Simulation summary

| Formula | Case | Method | Remark | Result |
|---|---|---|---|---|
| an isolated pair of neutral Ca and In atoms | lowest electronic state found, relative to the separate atoms | scalar-relativistic Hartree-Fock | not checked against measurements | interaction energy ΔE_int at 1.2 Å 74.98 eV; interaction energy ΔE_int at 1.3 Å 52.77 eV; interaction energy ΔE_int at 1.4 Å 37.38 eV; interaction energy ΔE_int at 1.5 Å 26.71 eV; interaction energy ΔE_int at 1.6 Å 19.27 eV; interaction energy ΔE_int at 1.8 Å 10.31 eV |
| isolated neutral F–F atom pair | lowest state found, E(AB) − E(A) − E(B) | scalar-relativistic CCSD(T) | not checked against measurements | interaction energy ΔE_int at 0.07 Å 10527.2 eV; interaction energy ΔE_int at 0.1 Å 6252.6 eV; interaction energy ΔE_int at 0.125 Å 4378.4 eV; interaction energy ΔE_int at 0.15 Å 3215.7 eV; interaction energy ΔE_int at 0.2 Å 1933.1 eV; interaction energy ΔE_int at 0.25 Å 1267.0 eV |